r2SCAN+rVV10 gives Li2Ga3AsTe4 (Cmc21, no. 36) a ρ_calc of 4.84 g/cm³, a signed distance to the hull of all other phases (positive above) of 31 meV per atom and a crystal binding energy relative to isolated atoms of 3.17 eV/atom.

r²SCAN predicts that LiMnIr6 (Pmmm, no. 47) has a volume of 14 Å^3/atom.